## InSe3 [P1, No. 1], nanosheet, 1 monolayer
HSE06+D3 results
remark: doubtful
ionisation energy: 5.71 eV

## HfSn2GeO8 [Immm], (010) surface, 10.0 Å film
PBEsol results
ionisation energy: 6.96 eV

## TlAuS2 (100) surface [P4/mbm, No. 127], film thickness 11.1 Å
r2SCAN results
ionisation energy: 5.27 eV

## HgBa2O2Br2 (010) surface [C2/m, No. 12], film thickness 8.5 Å
mBEEF results
ionisation energy: 5.64 eV

## Sc2Se3 [Fddd], (010) surface, 10.7 Å film
r2SCAN results
ionisation energy: 5.61 eV

## ordered Ge0.2Si0.8 (101) surface [I41/amd, No. 141], 11.5 Å slab, dangling bonds saturated with H
PBEsol results
ionisation energy: 4.56 eV

## BiSrLi (100) surface [P4/nmm, No. 129], film thickness 12.0 Å
PBEsol+D3(BJ) results
ionisation energy: 3.45 eV

## BiF3 [Cmcm], (100) surface, 9.5 Å film
HISS+SOC results
ionisation energy: 8.58 eV

## WZrMn2O8 (010) surface [Cmmm, No. 65], film thickness 7.0 Å
r2SCAN+rVV10 results
remark: not the ground state
ionisation energy: 6.71 eV

## Zn2MgS2Te (100) surface [Imm2, No. 44], film thickness 8.0 Å
TASK results
ionisation energy: 5.45 eV

## BiLuO3 (100) surface [Pnma, No. 62], film thickness 6.1 Å
r2SCAN results
ionisation energy: 5.63 eV

## PtCaH4 (100) surface [Immm, No. 71], film thickness 5.8 Å
HISS+SOC results
ionisation energy: 5.68 eV